Computed values

OH-terminated amorphous SiO$_2$ (4.1 OH nm⁻²), (ethylcyclopentadienyl)(pyrrolyl)ruthenium adsorbed on a full inhibitor layer of (dimethylamino)trimethylsilane (bound by SiMe3(NMe2) + H* → SiC3H9* + C2H7N; 2.8 per nm²), less one molecule per cell,, 1.45 nm² of surface per supercell by transition-state theory on rev-vdW-DF2//r2SCAN+rVV10 (remark: not checked against measurements; one patch of a glass that a learned potential made; the slab has a lower form; with estimated vibrations) => Arrhenius activation energy of molecular desorption (250 °C) 0.52 eV, log10 of the rate constant of molecular desorption in s⁻¹ (150 °C) 11.7, log10 of the rate constant of molecular desorption in s⁻¹ (250 °C) 12.9
OH-terminated amorphous HfO$_2$ (6.7 OH nm⁻²), reaction O-H* + InMe3 → O-InMe2* + CH4 (InMe3 = trimethylindium) at a full inhibitor layer of butanethiol (bound by BuSH + OH* → C4H9S* + H2O; 3.3 per nm²), 1.19 nm² of surface per supercell by r2SCAN+rVV10 (remark: one patch of a glass that a learned potential made) => reacting H-C distance at the transition state 1.44 Å, reacting In-O distance at the transition state 3.11 Å, reacting O-H distance at the transition state 1.23 Å, reacting In-C distance at the transition state 2.34 Å
1 ML fcc-hollow H on Co(0001) versus amorphous HfO$_2$ terminated by 6.7 OH per nm², initial uptake of MoO2Cl2 with no inhibitor, precursor partial pressure 10 Pa by transition-state theory on rev-vdW-DF2//r2SCAN+rVV10 (no better than guessing on published processes) (remark: this method missed its lab check on sticking probabilities; first steps on ideal surfaces, not a film's selectivity; one patch of a glass that a learned potential made; the limits are for a further step that takes 1 s or no time; this approach missed its lab check on selectivity) => lower limit of log10 of the uptake rate on H-covered Co over that on HfO2 (250 °C) -26.6, lower limit of log10 of the uptake rate on H-covered Co over that on HfO2 (400 °C) -24.2, lower limit of log10 of the uptake rate on H-covered Co over that on HfO2 (550 °C) -22.3, upper limit of log10 of the uptake rate on H-covered Co over that on HfO2 (250 °C) -15.2, upper limit of log10 of the uptake rate on H-covered Co over that on HfO2 (400 °C) -12.4, upper limit of log10 of the uptake rate on H-covered Co over that on HfO2 (550 °C) -10.3
bare Ru(0001), reaction C11H19O2* + H2 → Hthd + H* at a full inhibitor layer of 2,2,6,6-tetramethyl-3,5-heptanedione (enol) (bound by Hthd → C11H19O2* + ½ H2; 1.9 per nm²), 1.57 nm² cell, gas at 10 Pa by transition-state theory on r2SCAN+rVV10 (remark: this method missed its lab check on layers' densities and losses) => Arrhenius activation energy of desorption of the gaseous product (250 °C) 1.81 eV, log10 of the prefactor of desorption of the gaseous product in s⁻¹ (250 °C) 21.8, log10 of the rate constant of desorption of the gaseous product in s⁻¹ (250 °C) 4.3
clean W(110), reaction MoCl5 → MoCl4* + Cl* at a full inhibitor layer of (3-aminopropyl)triethoxysilane (bound by APTES → SiC7H18NO2* + C2H5O*; 1.3 per nm²), less one molecule per cell,, 1.48 nm² of surface per supercell by r2SCAN+rVV10 => Bader charge of the reacting Mo atom at the transition state 1.05 e, Bader charge of the reacting Cl atom at the transition state -0.63 e
clean Cu(111), reaction HfCp(NMe2)3 → C11H22HfN3* + H* (by C-H scission; HfCp(NMe2)3 = (cyclopentadienyl)tris(dimethylamido)hafnium) at a full inhibitor layer of thiophene (bound by thiophene → C4H3S* + ½ H2; 4.7 per nm²), 1.48 nm² of surface per supercell by optB88-vdW//r2SCAN+rVV10 (remark: not checked against measurements; a product has no bond to the surface, and might desorb) => reaction energy (from the separated reactants to the adsorbed products) 0.46 eV
clean Mo(110), reaction [C4H9S]* + MoO2Br2 → Br* + [C4H9S]MoO2Br* at a full inhibitor layer of butanethiol (bound by BuSH → C4H9S* + ½ H2; 5.9 per nm²), 1.54 nm² of surface per supercell by r2SCAN+rVV10 (remark: not checked against measurements; the top may be a constrained point on the way into the layer) => transition-state energy (relative to the separated reactants) 1.04 eV
amorphous Al2O3 with 7.2 OH per nm², reaction [C6H6N]* + GaCl3 → Cl* + [C6H6N]GaCl2 at a full inhibitor layer of aniline (bound by aniline + OH* → C6H6N* + H2O; 4.5 per nm²), less one molecule per cell,, 1.11 nm² cell, gas at 10 Pa by transition-state theory on r2SCAN+rVV10 (remark: not checked against measurements; from a constrained structure, not a true saddle; one patch of a glass that a learned potential made; the slab has a lower form; with estimated vibrations) => log10 of the prefactor of the reaction from the adsorbed state in s⁻¹ (250 °C) 13.1, log10 of the rate constant of the reaction from the adsorbed state in s⁻¹ (250 °C) 3.9
clean (100) surface of TiN, reaction [C3H4F3S]* + Ru(tmm)(CO)3 → [C3H4F3S]Ru(tmm)(CO)2* + CO (Ru(tmm)(CO)3 = tricarbonyl(trimethylenemethane)ruthenium) at a full inhibitor layer of CF3C2H4SH (bound by CF3C2H4SH → C3H4SF3* + ½ H2; 5.6 per nm²), 10 Pa gas pressure, 1.78 nm² cell by transition-state theory on rev-vdW-DF2//r2SCAN+rVV10 (remark: not checked against measurements; from a constrained structure, not a true saddle; the final products' energy is unknown; with estimated vibrations) => log10 of the net rate per site in s⁻¹, ignoring competing reactions (150 °C) -100.6, log10 of the net rate per site in s⁻¹, ignoring competing reactions (250 °C) -81.9, log10 of the net rate per site in s⁻¹, ignoring competing reactions (350 °C) -69.1
amorphous Si3N4 with 4.3 NH2 and 4.3 NH per nm², reaction N-H* + MoCl5 → N-MoCl4* + HCl at a full inhibitor layer of butyltrihydroxysilane (bound by Si(nBu)(OH)3 + NH2* → SiC4H11O3* + NH3; 3.4 per nm²), 1.16 nm² cell, gas at 10 Pa by transition-state theory on rev-vdW-DF2//r2SCAN+rVV10 (remark: not checked against measurements; a higher saddle may lie on the way; from a constrained structure, not a true saddle; its edge-sharing tetrahedra may be unusually reactive; its electronic state is in doubt; one patch of a glass that a learned potential made; the slab has a lower form; with estimated vibrations) => log10 of the rate constant of the reaction from the adsorbed state in s⁻¹ (400 °C) -12.0
OH/H-terminated Si(100)-(2×1) (one of each per dimer, all OH on the same side of the dimer row), reaction Si-H* + RuCp2 → Si-Ru(C5H5)* + CpH (with further changes of bonds; RuCp2 = bis(cyclopentadienyl)ruthenium), 1.18 nm² of surface per supercell by rev-vdW-DF2//r2SCAN+rVV10 (remark: not checked against measurements) => reaction energy (from the separated reactants to the separated products, with the surface annealed) 0.37 eV